DFT results

Formula & Symmetry & System & Functional & Remark & Result \\
\hline
V4Au2CN & P-3m1 & - & r²SCAN & - & density of states within about 0.2 eV of the Fermi energy 0.618 states/eV per atom \\
Hf₂ZrRhAu₂Al₃ & Amm2, #38 & (010)-oriented surface, 11.6-Å-thick slab & HSE06 & - & density of states within about 0.2 eV of the Fermi energy 0.377 states/eV per atom \\
LaIrZn & Pnma, #62 & (100)-oriented surface, 10.6-Å-thick slab & HSE03 & - & density of states within about 0.2 eV of the Fermi energy 0.482 states/eV per atom \\
FeCo₂Pt & - & (100) film, about 7 Å thick, with ruthenium in place of the outermost iron & r²SCAN & - & density of states within about 0.2 eV of the Fermi energy 0.738 states/eV per atom; degree of spin polarisation around E_F -40.65 %; maximum spin magnetic moment on a single atom 3.070 μ_B \\
BaAg₄Sb₂ & P4₂/mnm, #136 & (001)-oriented surface, 11.2-Å-thick slab & r²SCAN+SOC & - & density of states within about 0.2 eV of the Fermi energy 0.216 states/eV per atom \\
ZrPd₆Au₂ & C2/m, #12 & (100)-oriented surface, 12.6-Å-thick slab & HSE06 & - & density of states within about 0.2 eV of the Fermi energy 0.282 states/eV per atom \\
TiTaSb & I4/mmm, #139 & - & BEEF-vdW & - & density of states within about 0.2 eV of the Fermi energy 0.638 states/eV per atom \\
MnCo₅ & P4/mmm, #123 & - & TASK & - & density of states within about 0.2 eV of the Fermi energy 0.718 states/eV per atom; degree of spin polarisation around E_F -66.33 %; maximum spin magnetic moment on a single atom 3.366 μ_B \\
TaPd₂ & I4/mmm, #139 & (001)-oriented surface, 8.4-Å-thick slab & HSEsol & - & density of states within about 0.2 eV of the Fermi energy 0.733 states/eV per atom \\
LuCuAs₂ & P4/nmm, #129 & (100)-oriented surface, 9.5-Å-thick slab & HSE03 & - & density of states within about 0.2 eV of the Fermi energy 0.285 states/eV per atom \\
Y₂Fe₃Al & P6₃/mmc, #194 & (101̄0)-oriented surface, 8.9-Å-thick slab & HSE06 & - & density of states within about 0.2 eV of the Fermi energy 0.419 states/eV per atom; degree of spin polarisation around E_F 7.44 %; maximum spin magnetic moment on a single atom 3.192 μ_B \\
Sc₃PdGa₂ & - & (101) film, t_film ≈ 9 Å, surface ∥ parent {310}_cubic & HSE06 & - & density of states within about 0.2 eV of the Fermi energy 0.490 states/eV per atom \\
BaAuO₂ & R3̄m, #166 & - & SG4 & - & density of states within about 0.2 eV of the Fermi energy 1.510 states/eV per atom; average band velocity magnitude at E_F 1.527 10⁵ m/s \\
ZrTiN & Pmmn & (100) surface, 9.5 Å film & r²SCAN & - & density of states within about 0.2 eV of the Fermi energy 0.758 states/eV per atom \\
BaAg₂BSe₄ & I4̄2m, #121 & (100)-oriented surface, 10.2-Å-thick slab & HSE06 & - & density of states within about 0.2 eV of the Fermi energy 0.289 states/eV per atom \\
Ti₃In₂ & R3̄m, #166 & - & r²SCAN & - & density of states within about 0.2 eV of the Fermi energy 0.687 states/eV per atom; degree of spin polarisation around E_F -31.11 %; maximum spin magnetic moment on a single atom 0.872 μ_B \\
La3Te2S & P-3m1 & (10-10) surface, 11.2 Å film & r²SCAN & - & density of states within about 0.2 eV of the Fermi energy 0.801 states/eV per atom \\
VCrFeSi & F4̄3m, #216 & (110)-oriented surface, 4.0-Å-thick slab & r²SCAN+SOC & doubtful & density of states within about 0.2 eV of the Fermi energy 0.385 states/eV per atom; maximum spin magnetic moment on a single atom 2.919 μ_B; maximum absolute site-resolved orbital moment m_orb 0.032 μ_B \\
InGa₃N₃As & Cm, #8 & - & r²SCAN+D4 & - & density of states within about 0.2 eV of the Fermi energy 0.049 states/eV per atom \\
La₂Pd₂SiAs & P6̄m2, #187 & (112̄0)-oriented surface, 6.4-Å-thick slab & HSE06 & - & density of states within about 0.2 eV of the Fermi energy 0.474 states/eV per atom \\
Ta4WC5 & C2/m & (100) surface, 4.5 Å film & PBEsol & doubtful & density of states within about 0.2 eV of the Fermi energy 0.488 states/eV per atom \\
AuAl & P4/nmm, #129 & (110)-oriented surface, 10.0-Å-thick slab & vdW-DF-cx & - & density of states within about 0.2 eV of the Fermi energy 0.241 states/eV per atom \\
Zr₂O & P3̄m1, #164 & - & PBEsol & - & density of states within about 0.2 eV of the Fermi energy 0.335 states/eV per atom; average band velocity magnitude at E_F 4.595 10⁵ m/s \\
Ca₄AuSnN₂ & Amm2, #38 & (010)-oriented surface, 8.7-Å-thick slab & HSE06 & - & density of states within about 0.2 eV of the Fermi energy 0.314 states/eV per atom \\